Calculated properties

Compound; Space group; Case; Theory; Lattice constant a [Å]; Lattice constant c [Å]; Mean distance from the doped site to its 6 nearest neighbours [Å]; Change in volume per atom [%]
NaSr₂TlCl₆; R3; point defect Zn_Tl, 1 of 4 replaced; HSE06; 7.432; 19.85; 3.116; -1.721